Computed values

According to r2SCAN+U, V3(PO4)2 (P-1) has a distance between the nearest phosphorus and oxygen atoms of 1.51 Å and a distance between the nearest vanadium and oxygen atoms of 2.07 Å.
According to DFT (r2SCAN), orthorhombic La2Pd5Cu5 (Pmmm, #47) has a mean atomic volume of 16.9 A^3/atom.
According to hybrid DFT (HSE06), CsTlMgBr4 (P21/m) has a calculated VBM–CBM gap of 4.46 eV.
At the r2SCAN+rVV10 level, Rb2BrCl4 (P21/m) shows a distance between the nearest bromine and chlorine atoms of 2.39 Å, a Cl–Cl nearest-neighbor distance of 2.69 Å and a distance between the nearest rubidium and chlorine atoms of 3.26 Å.
At the DFT (r2SCAN) level, cubic Cu3B7O13Br boracite shows an E_form of -2.08 eV/atom.
At the r2SCAN + spin-orbit coupling level, monoclinic Tl2B2Se7 (C2/c, #15) shows a hole-band spin splitting of 0.00 meV, a coefficient α of the SOC-induced valence-band spin splitting of 0.00 eV Å, a conduction-band spin splitting Δc of 0.00 meV and a linear spin-splitting coefficient of the conduction band of 0.00 eV Å.
According to DFT (r2SCAN), Ca2Ru2C3 (P21/c) has a magnitude of the Ru quadrupole coupling constant of 90.4 MHz and a highest zero-field quadrupole resonance frequency of the Ru nuclei of 25.7 MHz.
At the r2SCAN+rVV10 level, orthorhombic SrB2Se6 (Cmce, #64) shows an E_form of -0.63 eV/atom.